Relaxed structures from a DFT study of Au on Ga's site at the Ga core of the 90° Shockley partial in GaAs (F-43m)

They can include metastable forms and reference structures, such as a clean host or a free molecule. Learned potentials proposed many of the starting structures, and made any amorphous part.

The defect in the dipole's cell (As288AuGa287, charge +2), relaxed in r2SCAN:
576
Lattice="19.6274 -19.6999 0.0151 21.968 19.6999 -0.0305 0 0 16.0337" pbc="T T T"
Ga 22.737 -15.992 0.009
As 15.682 -13.537 0.008
Ga 18.002 -12.715 0.01
As 10.981 -10.268 0.021
As 17.971 -10.258 0.009
Ga 20.288 -9.437 0.006
As 20.323 -6.98 0.007
As 27.202 -6.983 -0.001
Ga 15.704 -6.154 0.002
Ga 22.639 -6.153 0.003
Ga 29.505 -6.189 0.018
Ga 8.622 -6.128 0.015
As 8.568 -3.651 0.017
As 15.82 -3.698 -0.001
As 22.758 -3.694 0.001
As 29.562 -3.735 0.01
Ga 3.839 -2.877 0.009
Ga 18.177 -2.877 0.003
Ga 25.077 -2.863 -0.007
As 3.535 -0.415 0.033
As 18.479 -0.431 -0.008
As 35.45 2.823 -0.001
As 7.667 2.937 0.002
As 21.118 2.862 -0.008
Ga 23.455 3.703 -0.009
Ga 37.761 3.707 -0.017
Ga 9.894 3.85 -0.005
As 30.598 6.095 0.028
As 16.679 6.152 0
As 23.574 6.158 -0.005
Ga 32.936 6.943 -0.003
Ga 12.157 7.033 -0.01
Ga 18.98 6.972 -0.006
Ga 25.906 6.971 -0.001
As 19.018 9.425 -0.001
As 25.95 9.435 -0.005
As 12.138 9.452 -0.008
Ga 14.442 10.226 0.028
Ga 21.318 10.255 -0.009
Ga 28.278 10.254 0.007
As 21.289 12.715 -0.014
As 28.267 12.727 -0.008
Ga 16.697 13.471 -0.012
Ga 23.594 13.538 -0.016
Ga 18.859 16.798 -0.026
Ga 8.102 0.514 0.089
Ga 30.581 3.611 0.082
As 14.411 12.66 0.068
Ga 31.875 -3.013 0.213
Au 13.831 0.582 0.206
As 32.433 -0.624 0.721
As 34.728 -0.617 1.734
Ga 11.758 0.736 1.69
As 12.25 -3.637 1.915
As 28.784 -0.473 1.946
Ga 24.306 0.423 1.929
As 16.993 -16.819 2.003
Ga 19.296 -15.987 2.007
As 19.176 -13.538 2.007
As 26.052 -13.486 1.992
Ga 14.471 -12.755 2.015
Ga 21.477 -12.714 2.006
As 14.467 -10.274 2.013
As 21.441 -10.261 2.005
As 28.307 -10.23 1.997
Ga 30.617 -9.481 2.008
Ga 9.812 -9.419 2.029
Ga 16.801 -9.444 2.015
Ga 23.74 -9.43 2.006
As 30.607 -7.06 2.01
As 16.839 -6.977 2.022
As 23.768 -6.98 2.004
As 9.826 -6.927 2.021
Ga 19.175 -6.159 2.013
Ga 26.071 -6.169 2
Ga 12.177 -6.113 1.971
As 5.054 -3.671 2.021
As 19.296 -3.7 2.017
As 26.163 -3.715 1.996
Ga 35.111 -3.034 2.004
Ga 14.673 -2.905 2.014
Ga 21.633 -2.864 2.001
Ga 28.466 -2.928 2.011
Ga 7.378 -2.8 2.05
As 21.945 -0.416 1.979
Ga 4.703 0.434 2.035
Ga 17.347 0.392 1.982
Ga 39.296 0.43 1.951
As 17.65 2.846 1.984
As 4.254 2.873 1.994
As 24.62 2.868 1.982
As 10.97 3.028 1.995
Ga 34.155 3.566 2.004
Ga 19.973 3.681 1.986
Ga 26.996 3.663 1.993
Ga 6.492 3.781 1.987
Ga 13.22 3.901 2.007
As 20.109 6.139 1.996
As 27.079 6.131 1.996
As 34.101 6.064 1.992
As 13.273 6.304 2.026
Ga 29.429 6.928 2.037
Ga 8.701 7.048 1.969
Ga 15.589 7.003 2.009
Ga 22.422 6.977 1.997
As 15.591 9.435 2.025
As 22.47 9.437 1.997
As 29.458 9.415 2.012
Ga 17.881 10.248 2.005
Ga 24.786 10.263 1.997
As 17.842 12.694 2.003
As 24.771 12.728 1.99
Ga 20.128 13.525 1.991
Ga 27.091 13.561 1.997
As 20.02 15.979 1.976
Ga 22.301 16.815 1.97
As 21.997 19.274 1.95
Ga 32.895 -6.292 2.115
As 15.023 -0.499 2.096
As 31.706 2.768 2.134
As 32.858 -3.864 2.238
As 7.113 -0.329 2.157
Ga 31.03 0.395 2.449
As 11.8 -0.407 3.85
As 38.091 -0.432 3.894
Ga 27.633 0.404 3.899
Ga 35.702 0.413 3.868
As 20.447 -16.828 4.008
Ga 22.73 -15.99 4.013
As 15.678 -13.549 4.013
As 22.621 -13.543 4.01
Ga 18 -12.724 4.01
Ga 24.904 -12.707 4.01
As 10.981 -10.282 4.026
As 17.973 -10.267 4.013
As 24.865 -10.266 4.009
Ga 27.155 -9.458 4.004
Ga 13.305 -9.416 4.015
Ga 20.289 -9.444 4.01
As 20.326 -6.987 4.011
As 27.157 -7.03 4.007
As 13.329 -6.931 4.007
Ga 29.466 -6.321 4.012
Ga 15.688 -6.152 4.039
Ga 22.638 -6.155 4.007
Ga 8.671 -6.034 4.028
As 29.459 -3.909 3.999
As 36.245 -3.765 4.026
As 22.753 -3.701 4.002
As 8.696 -3.518 4.032
Ga 3.796 -2.883 4.006
Ga 18.149 -2.865 4.02
Ga 25.068 -2.877 3.997
Ga 11.175 -2.805 3.953
As 3.472 -0.424 3.974
As 18.434 -0.413 4.031
As 25.331 -0.424 3.969
Ga 1.145 0.421 3.969
Ga 20.81 0.415 3.997
As 28.138 2.825 4.02
As 14.284 2.868 3.963
As 21.119 2.863 3.988
As 35.421 2.853 3.989
As 7.574 3.009 4.003
Ga 16.578 3.685 4.003
Ga 23.461 3.694 3.985
Ga 37.759 3.695 3.971
Ga 9.833 3.867 4.005
As 16.68 6.139 4.011
As 23.582 6.155 3.994
As 9.842 6.282 3.969
Ga 32.937 6.926 4.006
Ga 18.981 6.96 4.003
Ga 25.915 6.975 3.996
Ga 12.135 7.062 4.025
As 19.014 9.412 4.004
As 25.964 9.446 3.997
As 12.128 9.479 4.019
Ga 14.446 10.207 4.038
Ga 21.311 10.247 4.001
Ga 28.296 10.281 4.007
As 21.279 12.703 3.995
As 28.306 12.768 3.997
Ga 16.696 13.486 4.015
Ga 23.58 13.526 3.99
As 23.469 15.983 3.977
Ga 18.861 16.817 3.972
As 15.782 -3.693 4.059
Ga 14.092 0.391 4.143
Ga 30.564 3.602 4.129
As 30.591 6.087 4.069
As 14.428 12.633 4.077
Ga 31.67 -3.038 4.241
Ga 8.093 0.625 4.279
As 31.151 -0.636 4.768
Ga 10.29 0.631 5.405
As 28.845 -0.617 5.758
As 34.788 -0.481 5.92
Ga 39.252 0.416 5.911
As 10.945 2.948 5.939
As 21.978 19.277 5.932
As 16.963 -16.83 6.009
Ga 19.271 -15.999 6.01
As 19.162 -13.547 6.017
As 26.04 -13.49 6.027
Ga 14.51 -12.715 6.021
Ga 21.465 -12.722 6.014
As 21.432 -10.269 6.016
As 14.487 -10.248 6.017
As 28.304 -10.23 6.011
Ga 30.607 -9.456 6.036
Ga 9.815 -9.42 6.028
Ga 16.82 -9.445 6.023
Ga 23.73 -9.44 6.012
As 16.86 -6.989 6.026
As 23.755 -6.993 6.013
As 30.603 -7.032 6.041
As 9.829 -6.926 6.026
Ga 19.187 -6.159 6.015
Ga 26.057 -6.197 6.014
Ga 12.175 -6.082 6.026
As 26.125 -3.753 6.01
As 4.999 -3.716 6.004
As 19.309 -3.701 6.011
As 12.229 -3.591 6.038
Ga 28.422 -3.019 5.983
Ga 21.643 -2.866 6.007
Ga 35.087 -2.943 6.014
Ga 7.297 -2.831 6.003
As 6.738 -0.415 6.035
As 21.941 -0.416 5.999
Ga 4.464 0.419 6.022
Ga 24.272 0.434 5.986
As 4.227 2.878 6.008
As 17.691 2.859 6.01
As 24.598 2.877 6
Ga 13.24 3.734 5.973
Ga 20.008 3.685 6.001
Ga 26.96 3.69 5.995
Ga 34.237 3.681 6.034
Ga 6.476 3.775 6.013
As 20.119 6.143 6.007
As 34.156 6.142 6.009
As 13.259 6.178 5.994
As 27.067 6.15 6.008
Ga 8.695 7.042 5.98
Ga 15.561 6.968 6.016
Ga 22.43 6.97 6.001
Ga 29.413 6.956 6.045
As 15.578 9.407 6.038
As 22.467 9.428 6.003
As 29.453 9.433 6.018
Ga 17.874 10.222 6.008
Ga 24.782 10.245 6.001
As 17.844 12.667 6.006
As 24.751 12.705 5.994
Ga 20.122 13.524 5.996
Ga 27.065 13.526 5.992
As 20.011 15.982 5.982
Ga 22.292 16.817 5.977
Ga 32.903 -6.281 6.091
Ga 14.645 -2.809 6.074
Ga 17.336 0.414 6.081
As 31.908 2.819 6.147
As 32.872 -3.85 6.169
As 14.958 -0.359 6.257
Ga 32.557 0.441 6.454
As 10.17 -0.394 7.684
Ga 10.815 -2.791 7.936
As 25.489 -0.419 7.926
Ga 27.885 0.419 7.89
Ga 35.942 0.386 7.877
Ga 9.86 3.818 7.925
As 20.426 -16.83 8.019
Ga 22.707 -15.988 8.012
As 15.683 -13.542 8.028
As 22.618 -13.536 8.021
Ga 18.004 -12.723 8.027
Ga 24.895 -12.671 8.014
As 10.981 -10.268 8.036
As 17.976 -10.267 8.028
As 24.876 -10.231 8.02
Ga 13.312 -9.428 8.024
Ga 20.29 -9.44 8.022
Ga 27.177 -9.424 8.016
As 20.327 -6.983 8.022
As 27.2 -6.98 8.021
As 13.353 -6.949 8.012
Ga 15.706 -6.158 8.028
Ga 22.641 -6.152 8.019
Ga 29.501 -6.181 8.034
Ga 8.595 -6.149 8.025
As 36.236 -3.793 8.001
As 8.508 -3.686 8.012
As 15.829 -3.7 8.03
As 22.762 -3.693 8.013
As 29.561 -3.728 8.027
Ga 3.801 -2.894 8.015
Ga 18.189 -2.877 8.024
Ga 25.079 -2.861 8.008
As 3.406 -0.441 8.034
As 18.521 -0.431 8.031
As 38.244 -0.439 7.959
Ga 1.076 0.412 8.011
Ga 7.887 0.426 7.989
Ga 20.844 0.418 8.007
As 35.45 2.819 8.017
As 7.63 2.893 7.982
As 21.13 2.866 8.012
As 28.174 2.855 7.978
As 14.36 3.003 8.007
Ga 23.463 3.702 8.008
Ga 37.761 3.703 8.002
Ga 16.648 3.752 8.015
As 30.598 6.096 8.043
As 9.838 6.238 7.968
As 16.708 6.186 8.021
As 23.576 6.156 8.011
Ga 32.937 6.942 8.013
Ga 12.142 7.003 7.989
Ga 19.004 6.989 8.012
Ga 25.906 6.965 8.015
As 12.134 9.429 8.002
As 19.022 9.434 8.017
As 25.944 9.426 8.011
Ga 14.434 10.216 8.04
Ga 28.27 10.24 8.023
Ga 21.32 10.256 8.007
As 21.28 12.711 8.003
As 28.246 12.706 8.004
Ga 16.695 13.466 8.004
Ga 23.581 13.527 7.998
As 23.468 15.983 7.987
Ga 18.859 16.797 7.992
Ga 30.58 3.611 8.097
As 14.408 12.652 8.083
Ga 31.876 -3.011 8.229
Ga 13.901 0.621 8.3
As 32.436 -0.623 8.739
Ga 11.633 0.677 9.293
As 34.732 -0.618 9.753
As 12.227 -3.549 9.907
Ga 24.326 0.425 9.945
As 10.995 2.978 9.889
Ga 6.476 3.765 9.938
As 16.988 -16.823 10.027
Ga 19.29 -15.99 10.03
As 19.173 -13.541 10.031
As 26.043 -13.501 10.005
Ga 14.471 -12.757 10.032
Ga 21.473 -12.714 10.026
As 14.469 -10.275 10.029
As 21.44 -10.261 10.026
As 28.306 -10.252 10.013
Ga 16.805 -9.452 10.031
Ga 30.609 -9.481 10.007
Ga 9.818 -9.413 10.042
Ga 23.738 -9.429 10.026
As 30.603 -7.061 10.019
As 16.849 -6.988 10.036
As 23.768 -6.978 10.024
As 9.833 -6.919 10.024
Ga 19.182 -6.165 10.028
Ga 26.071 -6.166 10.02
Ga 12.175 -6.051 9.98
As 5.006 -3.71 10.031
As 19.313 -3.706 10.03
As 26.162 -3.711 10.014
Ga 35.111 -3.037 10.022
Ga 21.647 -2.863 10.016
Ga 28.466 -2.925 10.028
Ga 14.681 -2.826 10.011
As 28.78 -0.47 9.961
As 6.895 -0.441 10.03
As 21.977 -0.416 9.994
Ga 4.527 0.425 10.019
Ga 39.287 0.426 9.989
As 4.23 2.876 10.002
As 17.704 2.869 10.024
As 24.626 2.871 10.003
Ga 34.155 3.565 10.021
Ga 20.013 3.695 10.021
Ga 27.001 3.666 10.012
Ga 13.241 3.86 9.979
As 20.122 6.149 10.018
As 27.083 6.133 10.014
As 34.101 6.064 10.009
As 13.275 6.269 10.014
Ga 8.7 7.02 9.972
Ga 15.586 7.001 10.025
Ga 22.431 6.979 10.016
As 15.586 9.432 10.04
As 22.468 9.436 10.014
As 29.462 9.418 10.027
Ga 17.878 10.246 10.023
Ga 24.782 10.252 10.014
As 17.838 12.691 10.021
As 24.754 12.712 10.006
Ga 20.124 13.522 10.01
Ga 27.07 13.528 10.01
As 20.015 15.976 9.997
Ga 22.295 16.811 9.994
As 21.983 19.27 10.004
Ga 32.893 -6.295 10.129
Ga 7.332 -2.9 10.056
As 15.168 -0.407 10.09
Ga 17.477 0.415 10.058
Ga 29.432 6.93 10.054
As 31.704 2.769 10.151
As 32.857 -3.866 10.254
Ga 31.029 0.396 10.464
As 11.563 -0.32 11.723
As 38.086 -0.433 11.928
Ga 27.637 0.406 11.919
Ga 35.698 0.412 11.891
Ga 9.91 3.783 11.906
As 20.453 -16.828 12.033
Ga 22.736 -15.988 12.032
As 15.678 -13.55 12.031
As 22.622 -13.543 12.032
Ga 18 -12.725 12.031
Ga 24.905 -12.713 12.023
As 10.982 -10.275 12.041
As 17.973 -10.269 12.032
As 24.867 -10.271 12.026
Ga 27.16 -9.468 12.019
Ga 13.305 -9.404 12.023
Ga 20.289 -9.445 12.03
As 20.328 -6.989 12.03
As 27.158 -7.037 12.024
As 13.33 -6.912 12.005
Ga 29.466 -6.324 12.026
Ga 22.639 -6.154 12.026
Ga 8.671 -6.061 12.034
Ga 15.691 -6.136 12.033
As 29.458 -3.911 12.015
As 36.244 -3.767 12.045
As 15.794 -3.676 12.037
As 22.756 -3.7 12.022
As 8.698 -3.549 12.024
Ga 3.803 -2.895 12.033
Ga 18.17 -2.866 12.027
Ga 25.07 -2.873 12.016
Ga 11.155 -2.763 11.976
As 3.489 -0.432 12.048
As 25.336 -0.421 11.992
Ga 1.15 0.421 12.023
Ga 20.877 0.416 12.026
Ga 7.572 0.648 12.036
As 28.141 2.827 12.04
As 14.264 2.894 11.978
As 21.137 2.868 12.024
As 35.419 2.853 12.009
As 7.6 3.032 11.99
Ga 16.577 3.689 12.023
Ga 23.472 3.698 12.013
Ga 37.757 3.694 11.992
As 16.679 6.145 12.028
As 9.844 6.22 11.969
As 23.587 6.158 12.016
Ga 32.938 6.931 12.023
Ga 18.982 6.962 12.02
Ga 25.919 6.976 12.016
Ga 12.124 7.065 11.994
As 19.014 9.415 12.022
As 25.965 9.446 12.014
As 12.118 9.48 12.014
Ga 21.313 10.248 12.019
Ga 28.297 10.276 12.024
As 21.279 12.704 12.014
As 28.302 12.761 12.01
Ga 16.694 13.484 12.033
Ga 23.581 13.524 12.01
As 23.471 15.982 12
Ga 18.86 16.815 11.994
As 18.537 -0.424 12.067
Ga 14.02 0.416 12.063
Ga 30.565 3.605 12.147
As 30.593 6.09 12.087
Ga 14.441 10.204 12.051
As 14.425 12.631 12.093
Ga 31.668 -3.04 12.258
As 31.149 -0.637 12.784
As 28.845 -0.62 13.777
Ga 11.099 0.703 13.838
As 34.78 -0.482 13.938
Ga 39.259 0.42 13.94
As 16.97 -16.827 14.029
Ga 19.28 -15.997 14.033
As 19.164 -13.545 14.038
As 26.058 -13.492 14.038
Ga 14.508 -12.711 14.035
Ga 21.468 -12.722 14.037
As 21.433 -10.269 14.036
As 14.485 -10.244 14.025
As 28.314 -10.249 14.021
Ga 30.612 -9.461 14.047
Ga 9.819 -9.416 14.046
Ga 16.817 -9.435 14.034
Ga 23.731 -9.441 14.028
As 16.855 -6.978 14.03
As 23.755 -6.993 14.031
As 9.837 -6.92 14.041
Ga 19.186 -6.159 14.032
Ga 26.058 -6.198 14.029
Ga 12.184 -6.078 14.029
As 26.124 -3.754 14.028
As 5.037 -3.697 14.028
As 19.309 -3.704 14.03
As 12.262 -3.585 14.023
Ga 28.423 -3.023 14.001
Ga 7.369 -2.882 14.013
Ga 21.644 -2.867 14.027
Ga 35.084 -2.943 14.031
As 21.963 -0.42 14.038
Ga 4.599 0.431 14.048
Ga 17.331 0.401 14.038
Ga 24.287 0.435 14.016
As 4.264 2.879 14.022
As 17.662 2.851 14.034
As 24.606 2.879 14.025
As 10.964 3.079 13.972
Ga 19.985 3.685 14.024
Ga 26.965 3.693 14.017
Ga 13.262 3.877 13.953
As 20.114 6.143 14.025
As 34.155 6.144 14.025
As 27.071 6.153 14.028
As 13.259 6.286 13.988
Ga 8.719 7.018 13.99
Ga 15.578 6.998 14.031
Ga 22.428 6.972 14.02
As 22.471 9.432 14.021
As 29.456 9.438 14.037
Ga 17.882 10.234 14.026
Ga 24.788 10.253 14.019
As 17.85 12.676 14.024
As 24.766 12.717 14.012
Ga 20.128 13.53 14.016
Ga 27.085 13.537 14.012
As 20.02 15.987 14.002
Ga 22.302 16.82 14.003
As 21.991 19.279 13.977
As 30.604 -7.037 14.054
Ga 32.903 -6.283 14.107
Ga 14.681 -2.784 14.052
As 7.003 -0.408 14.112
Ga 34.235 3.683 14.051
Ga 6.509 3.777 14.054
Ga 29.416 6.96 14.064
As 15.586 9.43 14.054
As 32.87 -3.851 14.186
As 14.957 -0.352 14.154
As 31.907 2.821 14.165
Ga 32.552 0.441 14.471
As 10.501 -0.38 15.908
Ga 27.888 0.416 15.913
Ga 35.935 0.389 15.892
As 20.452 -16.827 16.033
As 22.631 -13.539 16.036
Ga 24.907 -12.672 16.035
As 24.882 -10.233 16.032
Ga 13.314 -9.433 16.035
Ga 27.183 -9.427 16.024
As 13.354 -6.959 16.018
As 36.236 -3.79 16.018
Ga 10.925 -2.852 15.976
As 25.492 -0.422 15.955
As 38.234 -0.439 15.973
Ga 1.157 0.421 16.021
Ga 20.814 0.415 16.021
As 28.177 2.853 15.997
As 14.185 3.05 16.001
Ga 16.53 3.698 16.021
As 9.858 6.263 16.004
As 23.498 15.998 16.004
